DFT results

r²SCAN gives GeSiO4 (Cmmm) a maximum first-shell bond length around silicon of 1.795 Å.
GGA-PBEsol gives Au4SnSiBi4 (Pm) (under biaxial strain of -0.75% in the (001) plane) a maximum first-shell bond length around silicon of 2.492 Å and a relative change in the (001) interplanar spacing of 1.089 %.
r²SCAN gives Sn2Pb3Si3 (Cmm2) (under biaxial strain of +1% in the (001) plane) a maximum first-shell bond length around silicon of 2.734 Å and a relative change in the (001) interplanar spacing of -1.030 %.
r²SCAN predicts that Si4GeSn3 (Cmm2) (+4.5% biaxial strain in the (001) plane) has a maximum first-shell bond length around silicon of 2.631 Å and a relative change in the (001) interplanar spacing of -3.701 %.
r²SCAN gives SrCu2SiSSe3 (P1) a maximum first-shell bond length around silicon of 2.302 Å.
r²SCAN predicts that Si2CSn (Fmm2) (+3.6% biaxial strain in the (001) plane) has a maximum first-shell bond length around silicon of 1.942 Å and a relative change in the (001) interplanar spacing of -2.258 %.
r²SCAN predicts that Cu2ZnSiS4 (Pc) (+0.75% biaxial strain in the (001) plane) has a maximum first-shell bond length around silicon of 2.154 Å and a relative change in the (001) interplanar spacing of -0.614 %.
HSE gives Cu2SiS3 (Imm2) a maximum first-shell bond length around silicon of 2.259 Å.
r²SCAN gives GeSi3 (Cc) (under uniaxial strain of -1.5% in the [100] direction) a maximum first-shell bond length around silicon of 2.444 Å and a mean transverse normal strain of 0.277 %.
r²SCAN gives Si2N2O (Cmc2_1) (under biaxial strain of -1.5% in the (010) plane) a maximum first-shell bond length around silicon of 1.723 Å and a relative change in the (010) interplanar spacing of 0.638 %.
r²SCAN gives shirokshinite (KNaMg2Si4O10F2) (under uniaxial strain of -3% in the [100] direction) a maximum first-shell bond length around silicon of 1.645 Å and a mean transverse normal strain of 0.755 %.
HSE06+D3 gives SiSSe (C2/m) (at 1 gigapascals) a maximum first-shell bond length around silicon of 2.265 Å and a volumetric strain of -9.020 %.
r²SCAN gives Ge3Si3C2 (Pmm2) (at 6 gigapascals) a maximum first-shell bond length around silicon of 2.288 Å and a volumetric strain of -4.375 %.
HSE gives SnSi3 (Imm2) (under uniaxial strain of +1.6% in the [001] direction) a maximum first-shell bond length around silicon of 2.579 Å and a mean transverse normal strain of -0.307 %.
r²SCAN gives ZrSi2 (Cmcm) (+3% uniaxial strain along [100]) a maximum first-shell bond length around silicon of 3.006 Å and a mean transverse normal strain of -0.778 %.
r²SCAN predicts that Si (C2/m) (under biaxial strain of +1.5% in the (001) plane) has a maximum first-shell bond length around silicon of 2.431 Å and a relative change in the (001) interplanar spacing of -0.886 %.
r²SCAN gives MnP-type PdSi (Pnma) (-1.2% biaxial strain in the (100) plane) a maximum first-shell bond length around silicon of 2.755 Å and a relative change in the (100) interplanar spacing of 1.203 %.
r²SCAN predicts that SnSiGe2 (Pmm2) (at 4.5 gigapascals) has a maximum first-shell bond length around silicon of 2.530 Å and a volumetric strain of -5.693 %.
r²SCAN gives orthorhombic BaSi2 (under biaxial strain of -1.6% in the (010) plane) a maximum first-shell bond length around silicon of 2.415 Å and a relative change in the (010) interplanar spacing of 1.066 %.
r²SCAN gives SiGe (Imm2) (at 1.5 gigapascals) a maximum first-shell bond length around silicon of 2.410 Å and a volumetric strain of -1.851 %.
GGA-PBEsol predicts that Si3C (Pmn2_1) (under biaxial strain of -0.5% in the (100) plane) has a maximum first-shell bond length around silicon of 1.958 Å and a relative change in the (100) interplanar spacing of 0.476 %.
r²SCAN gives Mn2B2Si (Cmmm) (under biaxial strain of -0.8% in the (001) plane) a maximum first-shell bond length around silicon of 2.172 Å and a relative change in the (001) interplanar spacing of 0.501 %.
r²SCAN predicts that SiC (Imm2) (+1.6% biaxial strain in the (100) plane) has a maximum first-shell bond length around silicon of 1.950 Å and a relative change in the (100) interplanar spacing of -0.344 %.
r²SCAN predicts that PbSi3CGe3 (Amm2) (under biaxial strain of +1.5% in the (010) plane) has a maximum first-shell bond length around silicon of 2.164 Å and a relative change in the (010) interplanar spacing of -1.181 %.